PBEsol on HSE06 geometries predicts that the complex formed by C replacing O and Lu replacing Hf (C_O–Lu_Hf) in monoclinic hafnium(IV) oxide in P2_1/c, no. 14 (charge 0, spin 1/2, on the O site with 3 Hf at a mean 2.08 Å, about C1 symmetry, nucleus: O with 3 Hf at 2.04 to 2.13 Å, 2.72 Å from the atom with the most spin) (remark: the sign means little, as η is near 1) has a quadrupole coupling eQVzz/h of ¹⁷O of -0.56 MHz.
r²SCAN on HSE06 geometries gives the complex formed by Al replacing Mg and Ti replacing Mg (Al_Mg–Ti_Mg) in magnesium monoxide (MgO) (charge +1, spin 1, about C2v symmetry, nucleus: O with 5 Mg at 2.05 to 2.11 Å and 1 Ti at 2.17 Å, 2.17 Å from the atom with the most spin, mean of 2 alike) a quadrupole coupling eQVzz/h of ¹⁷O of 0.30 MHz and a net spin on the atom (in its Voronoi cell) of 0.050 electrons.
r²SCAN on HSE06 geometries predicts that the complex formed by Y replacing Zr and H at an interstitial site (Y_Zr–H_i) in monoclinic zirconium(IV) oxide in P2_1/c, no. 14 (charge +1, spin 1/2, about C1 symmetry, nucleus: O with 2 Zr at 2.03 to 2.10 Å and 1 Y at 2.16 Å, 2.74 Å from the atom with the most spin) (remark: a lower, rearranged state exists; the sign means little, as η is near 1) has a quadrupole coupling eQVzz/h of ¹⁷O of 1.24 MHz.
r²SCAN on HSE06 geometries gives the complex formed by C replacing Al and Zn replacing Al (C_Al–Zn_Al) in alpha-aluminum(III) oxide in R-3c, no. 167 (charge -1, spin 1/2, about C1 symmetry, nucleus: O with 1 C at 1.39 Å and 3 Al at 1.95 to 2.22 Å, 1.39 Å from the atom with the most spin) a quadrupole coupling eQVzz/h of ¹⁷O of -9.26 MHz and a net spin on the atom (in its Voronoi cell) of 0.068 electrons.